CdZn$_{9}$ (space group Amm2), pressure: 10 GPa by PBEsol → N(E) within ~0.2 eV of E$_{F}$ 0.211 states/eV per atom
GaBBi$_{2}$ (space group P3m1) by PBE → N(E) within ~0.2 eV of E$_{F}$ 0.235 states/eV per atom, Fermi velocity averaged over the Fermi surface 4.173 10⁵ m/s
W$_{4}$Mo$_{3}$ (space group Fmmm), (001)-plane biaxial strain: +0.5% by vdW-DF-cx → N(E) within ~0.2 eV of E$_{F}$ 0.536 states/eV per atom
LaCu$_{2}$Ge$_{2}$ (space group I4/mmm) by PBEsol → N(E) within ~0.2 eV of E$_{F}$ 0.280 states/eV per atom
FeTaTe$_{4}$ (space group P2/m) by LDA → N(E) within ~0.2 eV of E$_{F}$ 0.583 states/eV per atom, spin polarization around the Fermi energy -33.77 %, largest on-site spin moment 0.838 Bohr magnetons
SrFeRu$_{2}$O$_{6}$ (space group Fm-3m) by PBE (remark: doubtful) → N(E) within ~0.2 eV of E$_{F}$ 1.690 states/eV per atom
MnZnO$_{2}$ (space group P-6m2) by r2SCAN (remark: not the ground state) → N(E) within ~0.2 eV of E$_{F}$ 0.104 states/eV per atom, spin polarization around the Fermi energy 82.72 %, largest on-site spin moment 4.480 Bohr magnetons
TaWNb2P4 (space group Amm2), on the lattice of TaWMo2P4 by revTPSS → N(E) within ~0.2 eV of E$_{F}$ 0.286 states/eV per atom